{"formula": "Ag4Al", "sg": "Immm", "case": "at 15 GPa", "xc": "EAM (force field)", "lowest optical phonon at the zone centre (negative if imaginary) [cm⁻¹]": 71.90}
{"formula": "KLa2RuO6", "sg": "C2/m", "xc": "hybrid DFT (HSE06)", "remark": "not the ground state", "mean distance from the K site to its 6 nearest neighbours [Å]": 2.632}
{"formula": "hexagonal Mn3Ge", "sg": "P63/mmc", "case": "-1.2% biaxial strain in the (11-20) plane", "xc": "PBEsol+DMFT", "largest lasting moment of a d shell in the paramagnet [μB]": 2.998, "largest instantaneous moment of a d shell [μB]": 3.311}
{"formula": "Hg4SiGe3", "sg": "R3m", "xc": "MS0", "volume [Å³ per atom]": 26}
{"formula": "CuNbVO6", "sg": "P1", "xc": "BEEF-vdW", "largest spin moment on one atom [μB]": 0.580}
{"formula": "SrNi2Si2", "sg": "I4/mmm", "case": "-2.4% (001) biaxial strain", "xc": "DFT (r2SCAN)", "strain normal to the (001) plane [%]": 3.179}
{"formula": "In2AlP2As", "sg": "I-4m2", "xc": "DFT (r2SCAN)", "remark": "without LO-TO splitting", "highest zone-center phonon [cm⁻¹]": 400}
{"formula": "rock-salt TaC", "sg": "Fm-3m", "case": "(110) plane strained biaxially by -1.5%, remaining dimensions unchanged", "xc": "SCAN", "density of states within about 0.2 eV of the Fermi level [states/eV per atom]": 0.290, "mean Fermi velocity [10⁵ m/s]": 10.13}
{"formula": "MgCdSSe", "sg": "P3m1", "case": "-1% (0001) biaxial strain", "xc": "DFT (r2SCAN)", "calculated band gap [eV]": 1.9}
{"formula": "RhNiP", "sg": "F-43m", "case": "constrained to the CuNiP lattice", "xc": "rSCAN", "density of states within about 0.2 eV of the Fermi level [states/eV per atom]": 0.492, "mean Fermi velocity [10⁵ m/s]": 4.754, "largest spin moment on one atom [μB]": 0.000}
{"formula": "RbK3Na2As2", "sg": "P3m1", "case": "ε_[11-20] = -1%, uniaxial", "xc": "vdW-DF-cx", "energy relative to the unstrained cell [meV/atom]": 0.303, "uniaxial stress, positive in tension [GPa]": -0.292}
{"formula": "MgYPt2", "sg": "P4/mmm", "xc": "hybrid DFT (HSE06)", "formation energy [eV per atom]": -1.1}
{"formula": "La2ScCu", "sg": "P4mm", "case": "constrained to the La2ScAg lattice", "xc": "N12", "density of states within about 0.2 eV of the Fermi level [states/eV per atom]": 1.647, "mean Fermi velocity [10⁵ m/s]": 2.181, "Drude plasma energy (mean over directions) [eV]": 3.310, "Drude plasma energy (in the basal plane) [eV]": 3.540, "Drude plasma energy (along c) [eV]": 2.795, "resistivity times mean free path, ρλ (mean over directions) [10⁻¹⁶ Ω m²]": 13.36}
{"formula": "Cr2NiAu3Pd2", "sg": "Fmmm", "xc": "BEEF-vdW", "formation energy [eV per atom]": 0.0}
{"formula": "GaGeSbSe4", "sg": "R3m", "xc": "hybrid DFT (HSE06)", "calculated band gap [eV]": 0.0}
{"formula": "Ag2CdSiTe4", "sg": "I-42m", "xc": "hybrid DFT (HSE06)", "volume [Å³ per atom]": 32}
{"formula": "La2RuPd", "sg": "P4/mmm", "xc": "hybrid DFT (HSE06)", "remark": "doubtful: it includes the strain energy of another functional's geometry", "formation energy [eV per atom]": -0.6}
{"formula": "Cd2HgSSe2", "sg": "P1", "xc": "Stillinger-Weber (force field)", "bulk modulus [GPa]": 56}
{"formula": "Sc2SnP", "sg": "R-3m", "xc": "DFT (PBEsol)", "formation energy [eV per atom]": -1.1}
{"formula": "Cs2K2Mg4SbAs3", "sg": "I4mm", "case": "+1.5% (001) biaxial strain", "xc": "DFT (r2SCAN)", "calculated band gap [eV]": 1.5}
{"formula": "Sr2NiAl", "sg": "R3m", "xc": "DFT (r2SCAN)", "remark": "without LO-TO splitting", "highest zone-center phonon [cm⁻¹]": 282}
{"formula": "Po3Se4S2", "sg": "P1", "xc": "rVV10", "formation energy [eV per atom]": -0.1}
{"formula": "CsRbF2", "sg": "P4/mmm", "xc": "DD-r2SCANH", "calculated smallest direct gap [eV]": 10.94}
{"formula": "Mg4ZnS2TeSe2", "sg": "Cm", "xc": "r2SCAN+D4", "electron effective mass [electron masses]": 0.22}